According to PBE0-D3(BJ), the gas-phase reaction InCl2(NH2) → InCl2 + NH2 (remark: not checked against measurements) has a BDE_298 of 275.8 kJ mol⁻¹ and a reaction entropy at 298 K and 1 bar of 153 J/(mol K).
At the r²SCAN on HSE06 geometries level, the oxygen self-interstitial (O_i) in bixbyite yttrium(III) oxide (charge -1, spin 1/2, about C1 symmetry, nucleus: O with 4 Y at 2.23 to 2.30 Å, 2.71 Å from the atom with the most spin) (remark: this charge is never the stable one; in a test radical the isotropic part was over 25% off the all-electron value) shows an a_iso(¹⁷O) of -12.2 MHz and a ¹⁷O anisotropic hfi parameter (A∥ − a)/2 of -9.29 MHz.
According to HSE06, a Zn-for-B substitution in Al7BN8 [#8] (an ordered alloy) (remark: the host's gap may be too narrow; not checked against measurements) has a (−/0) acceptor level above the valence band of 0.56 eV and a (−/0) acceptor level below the conduction band of 4.50 eV.
According to r²SCAN on HSE06 geometries, a substitutional carbon impurity at the oxygen site neighboring the copper interstitial (C_O–Cu_i) in α-quartz silicon dioxide [#154] (charge 0, spin 1/2, about C1 symmetry, nucleus: O with 2 Si at 1.60 to 1.63 Å, 2.77 Å from the atom with the most spin) has a ¹⁷O quadrupolar coupling constant CQ of -4.78 MHz and a Voronoi spin population of the atom of 0.026 electrons.
According to harmonic transition-state theory on optB88-vdW//rev-vdW-DF2, the reaction Mo(C6H6)2* → Mo(cyclo[CCHCHCHCHCH])(C6H6)* + H* on Si-terminated Mo3Si(110) (remark: the same calculation in rev-vdW-DF2 missed its lab check on barriers; the barrier may be too low, as DFT didn't follow the whole path) has a log10 of the forward rate constant in s⁻¹ at 200 °C of 5.9, a log10 of the forward rate constant in s⁻¹ at 300 °C of 7.0, a log10 of the forward rate constant in s⁻¹ at 400 °C of 7.8, a lg(k_rev/s⁻¹) at 300 °C, site-normalised, unit coverages of -5.2 and a log10 of the reactive sticking coefficient at 300 °C of -0.4.
According to r²SCAN, an O atom (bonded to 2 In and 2 Zn; 2.78 Å from the defect) at interstitial H (charge +1; as a hydroxyl; nearest metals Zn at 2.2 Å, In at 2.5 Å, In at 2.6 Å, Ga at 2.6 Å and In at 2.7 Å) in amorphous InGaZnO4 (remark: not checked against measurements; a learned potential made the glass; without the cell's charged background, about 0.2 eV higher per unit of positive charge; with the core hole its sign may differ) has an O 1s binding energy shift without final-state effects, relative to the O average in the defect-free film of -0.26 eV and an initial-state O 1s core-level binding energy shift relative to the same atom in the defect-free structure of 0.20 eV.
At the ωB97M-V/SMD//B3LYP-D4 with 12 explicit outer waters level, [SnF2(OH)4]²⁻(aq) + HF(aq) ⇌ [SnF3(OH)3]²⁻(aq) + H2O (remark: not checked against measurements, and ωB97M-V/SMD's mean absolute error on binding constants is 1.8 log units) shows a log10(Keq) at T = 25 °C of 5.7 and a ΔrG° at 25 °C of -32.6 kJ mol⁻¹.
According to HSE06, a substitutional germanium impurity at the aluminum site (GeAl) in corundum (aluminium oxide) (charge -2, spin 1/2, about C3 symmetry, nucleus: Al with 6 O at 1.87 to 2.06 Å, 2.94 Å from the atom with the most spin) (remark: this charge is never the stable one) has a ²⁷Al nuclear quadrupole coupling constant (NQCC) of 4.09 MHz, a η_EFG of 0.00, a Voronoi spin population of the atom of 0.063 electrons, a spin-up minus spin-down s occupation in the atom's PAW sphere of 0.004 electrons, a p-orbital spin population in the atom's PAW sphere of 0.008 electrons and a d-orbital spin population in the atom's PAW sphere of 0.006 electrons.
At the harmonic transition-state theory on RPBE//rev-vdW-DF2 level, O2(a) → 2 O(a) over Rh(211) predosed with O to 16.9 atoms/nm² (1.07 nm² cell) (remark: the surface itself rearranges; an adsorbed state may be short-lived; the layer has a lower arrangement that the search missed; may include a further rebuilding of the surface; the layer is metastable; the products may have a lower form, or attract) shows a lg(k_rev/s⁻¹) at 300 °C, site-normalised, unit coverages of 4.6.
At the LDA level, the perovskite polymorph of BaTiO3 ((001) film clamped to the lattice of SrMoO3, space group Cm, pseudocubic axes a ≤ b, single domain at 0 K and fixed strain) (remark: the same calculation in r2SCAN+rVV10 missed its lab check; the cell is polar, so this may be a frozen ferroelectric's response; r2SCAN+rVV10 missed a lab check of how strain shifts anatase's soft mode) shows an induced out-of-plane polarisation at a field of 1 MV/cm, in the softer sense of 4.35 μC/cm2 and a capacitive energy density at 1 MV/cm (E ⊥ film plane, softer bias direction) of 2.31 J/cm³.
At the r²SCAN+rVV10 level, HCl-treated ZnO(10-10) (wurtzite, bare before treatment, 8.9 molecules adsorbed per nm²) (1.34 nm² cell) (remark: a rebuilt layer, which a real surface needn't reach; from a provisional projection) shows a mean ICOHP for Cl-Zn pairs where the added Cl binds to 2 Zn of -1.79 eV and a mean BO(Cl–Zn) by ICOBI, added Cl bonded to 2 Zn of 0.26.
According to ωB97M-V/C-PCM//B3LYP-D4, hydrolysis of the Ge–Si bond in the SiGe cluster model GeH2(OH)-SiH3 by H2O in aqueous solution (3 further explicit waters, in pure water, direct path with no adduct) (remark: this method missed its lab check; ωB97M-V's barriers for Ge and SiGe are far above those from measured etch rates) has a Gibbs free energy barrier at 25 °C (largest rise from the reactants or any preceding minimum) of 177.4 kJ mol⁻¹ and a common logarithm of the transition-state theory (TST) rate per bond per second in pure water at 25 °C of -18.3.